Simulation summary

[r²SCAN] C5H8NO8PSr2 (P-1, No. 2): r2SCAN gap without the coupling = 4.68 eV
[r²SCAN+rVV10] La3AgGeSe7 (P6_3, No. 173): distance to the next valence band = 0.00 eV
[r²SCAN] YMnCoGe2 (I-4m2): resistivity times mean free path along worst axis = 362 ×10⁻¹⁶ Ω m²
[r²SCAN+U] CrTiTaO6 (P42nm): bulk over shear modulus = 2.06, longitudinal sound speed = 7.74 km/s, transverse sound speed = 4.20 km/s, mean sound speed = 4.69 km/s, Debye temperature = 633 K, minimum lattice thermal conductivity = 1.8 W/(m K)
[r²SCAN+rVV10] KSrBi (Pnma, No. 62): shear modulus = 10.2 GPa, Young's modulus = 26.0 GPa, Poisson ratio = 0.28, density = 4.53 g/cm³, hydrostatic bulk modulus = 18.3 GPa, universal anisotropy index = 0.66
[r²SCAN] Ti8GaGe2 (C2/m, No. 12) (remark: metallic, and in good metals electrons carry most of the heat): bulk over shear modulus = 2.23, longitudinal sound speed = 5.76 km/s, transverse sound speed = 3.05 km/s, mean sound speed = 3.41 km/s, Debye temperature = 399 K, minimum lattice thermal conductivity = 1.0 W/(m K)
[r²SCAN] Sc2Bi (I4/mmm): shear modulus = 26.4 GPa, Young's modulus = 69.7 GPa, Poisson ratio = 0.32, density = 6.66 g/cm³, hydrostatic bulk modulus = 63.8 GPa, universal anisotropy index = 0.73
[r²SCAN] K2NaCo(CN)6 (P2_1/c, No. 14): shear modulus = 8.6 GPa, Young's modulus = 22.7 GPa, Poisson ratio = 0.32, density = 1.95 g/cm³, hydrostatic bulk modulus = 20.3 GPa, universal anisotropy index = 0.55
[r²SCAN+U] Sr3Mn2IrO9 (P-3m1, No. 164): mean Bader basin volume (Sr) = 15.6 Å³, mean Bader basin volume (Mn) = 7.2 Å³, mean Bader basin volume (Ir) = 10.3 Å³, mean Bader basin volume (O) = 12.0 Å³
[HSE06] CuH2C10O4F12 (P-1): theoretical least direct gap = 3.78 eV
[r²SCAN+rVV10] KLa2CuSe4 (Cmcm, No. 63): nearest neighbours (Cu–Se) = 2.46 Å, nearest neighbours (La–Se) = 2.92 Å, nearest neighbours (K–Se) = 3.31 Å
[r²SCAN] Na2Cr2SiS6 (C2/m, No. 12): net magnetic moment = 0.00 μB/atom
[r²SCAN] MgSc2Ta3N6 (C2/m): mean Bader charge (Mg) = 1.73 e, mean Bader charge (Sc) = 1.80 e, mean Bader charge (Ta) = 2.08 e, mean Bader charge (N) = -1.93 e
[HSE06] NiCrO4·H2O (C2/c): sizes of the largest moments within atomic spheres (Ni) = 1.69 μB
[r²SCAN] La2PdAu3Sn2 (P3m1, No. 156): resistivity times mean free path along worst axis = 42.3 ×10⁻¹⁶ Ω m²
[r²SCAN] Ca2AgZn6 (Fm-3m): interband ε2 (0.5 eV) = 125, interband ε2 (0.75 eV) = 94, interband ε2 (1 eV) = 58, interband ε2 (1.25 eV) = 34, interband ε2 (1.5 eV) = 21, interband ε2 (2 eV) = 8.9